Simulation summary

Within r2SCAN, the Cs2PdTeO6(11-20) surface [P-3m1] (12.8 Å thick layer) is found to have an electron affinity (EA) of 4.24 eV.
Experiment gives GeTe (R3m) an electron affinity of 4.2 eV (2e+20 carriers per cm³, from Al-Al2O3-GeTe junction, tunnelling). The (110) facet of germanium telluride (GeTe) [P4/m] (13.8 Å thick layer) was studied in HSE06, where its electron affinity (EA) equals 4.32 eV.